Calculated properties

At the HSE06 level, Sr₄Nb₃MoO₁₂ (space group Im3̄m, no. 229) shows a calculated bandgap of 0.00 eV.
At the r²SCAN level, SrIrTeO6 (space group P-31c) shows a valence-band hole effective mass within the ab plane of 3.4 m_0.
At the r2SCAN+rVV10 level, Ba₃CeScS₆ (space group R3̄c, no. 167) shows an average Bader volume of Ba of 26.5 Å3, an average Bader volume of Ce of 21.4 Å3, an average Bader volume of Sc of 10.0 Å3 and an average Bader volume of S of 31.0 Å3.
According to r2SCAN+rVV10, MnTh₆Cl₁₅ (space group Im3̄m, no. 229) has a V/N of 30.7 Å³/atom.
At the r²SCAN level, La₂IrCuGe₄ (space group Amm2, no. 38) shows an elastic modulus c44 of 55.4 GPa, an elastic modulus c55 of 55.5 GPa and an elastic modulus c66 of 46.0 GPa.
According to r²SCAN, Ba2MoO5 (space group I4mm) (remark: elastically unstable) has an elastic modulus c11 of 89.6 GPa, an elastic modulus c12 of 31.4 GPa, an elastic modulus c13 of 19.4 GPa, an elastic modulus c33 of 45.5 GPa, an elastic modulus c44 of 12.1 GPa and an elastic modulus c66 of -9.3 GPa.
According to r2SCAN+rVV10, Rb₄CePu₃S₈ (space group R3̄m, no. 166) has a μ_Ce of 0.99 Bohr magnetons and a μ_Pu of 4.76 Bohr magnetons.
According to r²SCAN, SrHg₂In₂ (space group I4/mmm, no. 139) has a Sr 4d partial density of states at the Fermi level per eV per Sr atom of 0.43, a Hg 5d partial density of states at the Fermi level per eV per Hg atom of 0.020, an In 5s partial density of states at the Fermi level per eV per In atom of 0.066 and an In 5p partial density of states at the Fermi level per eV per In atom of 0.44.